| compound | space group | system | theory | remark | result |
|---|---|---|---|---|---|
| In_As point defect near the HfO2/In-terminated InAs(001) heterointerface | - | 1.1 Å into the InAs from interface 2, the lower cation-terminated (001) face of InAs against HfO2, at a site bonded to 4 In | hybrid DFT (HSE06) | one site in one model; includes a wider rearrangement of the stack; not converged with the cell's size; this method missed its lab check | U_eff (q = +3) -0.93 eV |
| one Ti atom on free-standing pristine monolayer h-BN, at 6% biaxial tension | - | as adsorbed | r2SCAN+rVV10 | this method missed its lab check | out-of-plane distance from the centre plane of the sheet 1.92 Å |
| Ir(cod)* ⟶ Ir(cyclo[CCH2CH2CHCHCH2CH2CH])* + H* over iridium(100) | - | cod: 1,5-cyclooctadiene | rev-vdW-DF2 | this method puts whole depositions too far uphill | energy change of the surface reaction, each species adsorbed on its own -0.24 eV |
| Cu_2 cluster on H-terminated 4H-SiC(0001) (one H per top-layer Si atom) | - | most stable structure located, not reacted with the substrate | DFT-PBEsol | the same calculation in r2SCAN+rVV10 missed its lab check; rests on an intact structure that is metastable against reacting with the surface | energy per atom to break the cluster up completely into isolated adatoms on the surface 0.58 eV; energy to remove one atom from the cluster as an isolated adatom 1.16 eV |
| ZnTe | - | Bi atom occupying a Zn lattice site | DD-RSH-CAM | spin-orbit coupling matters here, and is left out; a charge may not be stable | (-1/-3) CTL above the VBM 2.54 eV; (-1/-3) CTL below the CBM 0.27 eV |
| bare Nb(110) | - | ordered monolayer of the thiol C8H18S (R-SH → RS* + ½ H2, R = octyl), 3.72 molecules per nm², 2 per cell | optB88-vdW on rev-vdW-DF2 geometries | not checked against measurements; noisy by about 0.05 eV | work function of the unfunctionalized surface 4.71 eV |
| gaseous As(NEtMe)2(OH) | - | name: bis(ethylmethylamino)(hydroxy)arsine | ωB97X-D3(BJ) | - | ZPVE 6.460 eV |
| gaseous NbF2 | - | name: niobium difluoride | G0W0@ωB97X-D3(BJ)//ωB97X-D3(BJ) | not checked against measurements | electron binding energy of occupied level 1, numbered downward from the highest with degenerate levels taken together 8.3 eV; electron binding energy of occupied level 2, numbered downward from the highest with degenerate levels taken together 9.0 eV; electron binding energy of occupied level 3, numbered downward from the highest with degenerate levels taken together 14.7 eV; electron binding energy of occupied level 4, numbered downward from the highest with degenerate levels taken together 15.3 eV; electron binding energy of occupied level 5, numbered downward from the highest with degenerate levels taken together 16.5 eV; electron binding energy of occupied level 6, numbered downward from the highest with degenerate levels taken together 34.8 eV |
| a shorted capacitor of wurtzite AlN (0001) between Ni-ended NiSi2(001) electrodes | - | 8 cation planes thick, fluorite-type NiSi2 strained to fit the film, abrupt single-domain model, polarized from bottom to top, with one N vacancy in the outermost layer at the bottom interface, one per 75 Å², neutral cell, planes counted from the interface that the polarization points away from | r2SCAN+rVV10 | not checked against measurements; an electrode reconstructed | average atoms-in-molecules (AIM) charge per cation in cation layer 7 2.39 e; average atoms-in-molecules (AIM) charge per cation in cation layer 8 2.29 e |
| β-Ga2O3 | C2/m | C on O's site, charge -1, spin 1/2, on the O site with 3 Ga at a mean 1.87 Å, about Cs symmetry, nucleus: O with 3 Ga at 1.87 to 1.94 Å, 3.06 Å from the atom with the most spin, mean of 2 alike | r2SCAN on HSE06 geometries | in a test radical the isotropic part was over 25% off the all-electron value | isotropic hyperfine interaction with the oxygen-17 nucleus -7.41 MHz; A_dip(¹⁷O) (A∥ = A_iso + 2A_dip) -2.41 MHz |
| dissociation RhCl(CO)* → RhCl* + CO* on the Si-terminated RhSi(011) surface (MnP structure, axis setting b < a < c) precovered with 15.2 Si atoms per nm² | - | 1.58 nm² surface supercell | RPBE//rev-vdW-DF2 | this method puts whole depositions too far uphill; an adsorbed state may be short-lived; the surface itself rearranges | energy change of the surface reaction, each species adsorbed on its own 0.85 eV |
| amorphous Ga-Zn oxide (Ga:Zn = 1:5) | - | Zn atom (neighbours O at 1.94, 1.96 and 2.02 Å; nearest metal Zn at 2.54 Å; 2.83 Å from the defect) at an O vacancy holding one H (charge 0; as H on metal; the missing O was bonded to 2 Ga and 1 Zn; nearest metals Ga at 1.9 Å, Ga at 2.1 Å, Zn at 2.5 Å, Zn at 2.8 Å and Zn at 2.8 Å) | HSE06 on r2SCAN geometries | a learned potential made the glass; it may ionize in a larger cell; this form is never the stable one in HSE06 | atomic s spin population ρs in the PAW sphere 0.050 electrons; α minus β p-electron population in the atom's PAW sphere 0.055 electrons; d-projected spin population within the atomic PAW sphere 0.017 electrons |
| amorphous mixed oxide of indium, gallium and zinc in the atomic proportions 3:2:1 | - | O atom (neighbours In at 2.09 Å (which has 4 O), In at 2.10 Å (5 O), In at 2.14 Å (6 O); 2.94 Å from the defect) at an O vacancy with one H 3.3 Å away (charge 0; as H on metal; the missing O was bonded to 1 Ga and 3 Zn; the metals nearest to the vacant site are Ga at 1.7 Å, In at 1.9 Å, Zn at 2.2 Å, Ga at 3.3 Å and In at 3.8 Å) | DFT (r2SCAN) | not checked against measurements; a learned potential made the glass; this form is never the stable one in HSE06 | Fermi contact coupling A_iso of ¹⁷O -66.4 MHz; smallest-magnitude principal value of the ¹⁷O hyperfine tensor -54.2 MHz; principal ¹⁷O hyperfine coupling constant of intermediate magnitude -54.5 MHz; ¹⁷O hyperfine coupling Azz (largest-magnitude principal value) -90.4 MHz |
| HfN | Fm-3m | free-standing 0.43 nm diameter [110] nanowire, 4 atoms per repeat, as Hf2N2 | DFT (r2SCAN) | not checked against measurements; magnetic here, unlike the bulk, perhaps spuriously | energy per atom relative to the bulk crystal at 0 K 1.680 eV per atom; excess energy per unit nominal surface area at 0 K 2.51 J m-2 |
| amorphous InGaZnO4 | - | In atom (bonded to 6 O; 2.48 Å from the defect) at interstitial H (charge +1; as a hydroxyl; nearest metals In at 2.5 Å, Zn at 2.5 Å, Zn at 2.5 Å, Ga at 2.8 Å and Zn at 3.1 Å) | HSE06 on r2SCAN geometries | such values missed their lab check, which had only other elements; a learned potential made the glass | C_Q (e²qQ/h) of ¹¹⁵In 268 MHz |
| wurtzite ZnO | P63mc | Au on Zn's site, net spin 1 μB at charge 0 and 0 μB at charge -1 | DFT (r2SCAN) | - | mass-weighted atomic displacement between the relaxed 0 and -1 charge states 3.06 amu^½ Å; largest shift in atomic position between the relaxed 0 and -1 charge states 0.21 Å |